Q: What does DFT-HSE06 give for a (10-10) film of Be3N2 (about 7 Å thick, with Zn for the outermost Be)?
A: The calculated minimum direct band gap is 2.636 eV.